Crystal; Space group; Case; Method; Lowest optical phonon at the zone centre (negative if imaginary) [cm⁻¹]
WMo2Si6; C222; -1.5% uniaxial strain along [010]; PET-OMAD-S (machine-learned potential); 162.0